Calculated properties

Li6PO5Br (space group F-43m), +1% biaxial strain in the (001) plane
functional: DD-PBE0
calculated direct gap E_g,dir: 8.624 eV

PZr4 (space group Pm-3m)
functional: PET-OMat-S (machine-learned potential)
formation energy from the elements: -0.32 eV/atom

BeCu4S5 (space group R3m), -1% biaxial strain in the (11-20) plane
functional: r2SCAN
mean atomic volume: 16.5 A^3/atom

AlO6ScY2 (space group R-3)
functional: PBEsol
elastic tensor component C13: 60.50 GPa
elastic tensor component C33: 243.4 GPa
elastic tensor component C44: 61.14 GPa
Poisson's ratio (Hill): 0.281
polycrystalline longitudinal sound velocity: 7.161 km s⁻¹
aggregate shear-wave velocity V_S: 3.955 km s⁻¹

Ac2H4Se (space group R-3m)
functional: DSH
calculated band-gap energy: 3.98 eV

Hg3Zn5S5Se3 (space group P3m1), -0.5% biaxial strain in the (0001) plane
functional: SOGGA
elastic strain energy: 0.392 meV/atom
avg. in-plane stress (+ = tension): -0.534 GPa

CuPd2Pt3 (space group P-3m1)
functional: EAM (force field)
elastic tensor component C44: 52.89 GPa
Poisson's ratio (Hill): 0.382
polycrystalline longitudinal sound velocity: 4.383 km s⁻¹
aggregate shear-wave velocity V_S: 1.917 km s⁻¹
Debye temperature Θ_D from the average sound velocity: 266.4 K

SnTi3 (space group Pm-3m), +1.6% biaxial strain in the (001) plane
functional: HSE06
calculated band-gap energy: 0.00 eV

MoPd8V (space group P4/m), on the lattice of VMoNi8
functional: r2SCAN
elastic tensor component C33: 890.1 GPa
elastic tensor component C44: 333.3 GPa
Poisson's ratio (Hill): 0.365
polycrystalline longitudinal sound velocity: 8.240 km s⁻¹
aggregate shear-wave velocity V_S: 3.795 km s⁻¹
Debye temperature Θ_D from the average sound velocity: 571.4 K

TaMn2AlB4 (space group Pmmm)
functional: PBEsol
lowest zone-center optical phonon frequency (negative if imaginary): 166.6 cm-1

HgMg4S5 (space group I-4), +3% uniaxial strain along [110]
functional: HSE06
calculated band-gap energy: 3.37 eV

GaNiZr4 (space group P4/mcc)
functional: WC
DOS near E_F (about ±0.4 eV): 1.274 states/eV per atom

AgMo (space group Pm-3m)
functional: EAM (force field)
remark: without LO-TO splitting
highest Γ-point phonon frequency: 194 cm-1

C4Cl3CoO4Sn (space group R3)
functional: PBEsol+DMFT
highest long-lived on-site d-electron moment in the paramagnetic (PM) phase: 0.033 μB
maximum equal-time d-shell moment: 1.278 μB

CsLaLiO6Ru (space group F-43m)
functional: SCAN+rVV10
formation energy from the elements: -1.83 eV/atom

Co4Ni5Pt (space group C2/m)
functional: SevenNet-0 (machine-learned potential)
G_Hill: 69.87 GPa
Hill-averaged Young's modulus: 189.8 GPa
Poisson's ratio (Hill): 0.358
polycrystalline longitudinal sound velocity: 5.473 km s⁻¹
aggregate shear-wave velocity V_S: 2.571 km s⁻¹
Debye temperature Θ_D from the average sound velocity: 383.1 K

LaPdCuGa (space group R3m)
functional: HISS+SOC
mean atomic volume: 20.5 A^3/atom

HfIn2F8 (space group C2/m)
functional: LDA
mean atomic volume: 16.1 A^3/atom

MoSe3 (space group Cmcm)
functional: LDA
mean atomic volume: 23.3 A^3/atom

NbSe2Te2V (space group P-6m2)
functional: rev-vdW-DF2
D_calc: 6.579 g/cc
average nearest-neighbor distance: 2.654 Å
lattice parameter a: 3.508 Å
cell parameter along the c axis: 13.19 Å
mean Nb-site bond distance (CN = 6): 2.619 Å

H2NTl (space group P21/m), +0.5% biaxial strain in the (001) plane
functional: r²SCAN+rVV10
mean atomic volume: 13.3 A^3/atom

Bi2SbTi (space group Cmc21), on the lattice of HfBi2Sb
functional: PBEsol
bulk elastic modulus: 54 GPa

ordered ZrPtSn0.25Ge0.25Si0.5 (space group Pm), +1.2% uniaxial strain along [001]
functional: PBEsol
directional harmonic mean hole mass ⟨1/m_h*⟩⁻¹: 0.469 m_0
elastic strain energy: 1.581 meV/atom
uniaxial tensile stress (negative in compression): 2.168 GPa

NbW8 (space group I4/mmm), +3% biaxial strain in the (001) plane, other dimensions held
functional: r2SCAN
DOS near E_F (about ±0.2 eV): 0.373 states/eV per atom
elastic strain energy: 58.92 meV/atom
avg. in-plane stress (+ = tension): 18.44 GPa

orthorhombic B4Fe, +2% uniaxial strain along [010]
functional: r2SCAN
longest center-to-vertex distance in the Fe coordination polyhedron: 2.223 Å
mean strain normal to the load axis: -0.509 %

gamma-AlTi
functional: PBEsol+DMFT
highest long-lived on-site d-electron moment in the paramagnetic (PM) phase: 0.294 μB
maximum equal-time d-shell moment: 1.662 μB
quasiparticle mass enhancement: 1.304

ordered Ga0.875Al0.125As0.25Sb0.75 (space group Pm)
functional: PBEsol
mean atomic volume: 27.2 A^3/atom

CoRh4Si2 (space group R-3m), spins 120° spiral
functional: PBEsol
average nearest-neighbor distance: 2.434 Å

MgPd5Zn2 (space group I4/mmm)
functional: GAM
mean atomic volume: 15.7 A^3/atom

LuScSi (space group I4/mmm)
functional: PBEsol
mean atomic volume: 21.0 A^3/atom

Mg3Se5TeZn3 (space group P3m1)
functional: HSEsol
calculated direct gap E_g,dir: 1.722 eV

AgBr7In2 (space group R-3m)
functional: SevenNet-0 (machine-learned potential)
remark: without LO-TO splitting
highest Γ-point phonon frequency: 208 cm-1